First-principles data

When Sr₃YS₄ [Cmmm, no. 65] is calculated with r2SCAN+rVV10, the real dielectric function ε_1(633 nm) is 1.8 and the imaginary dielectric function ε_2(633 nm) is 0.58.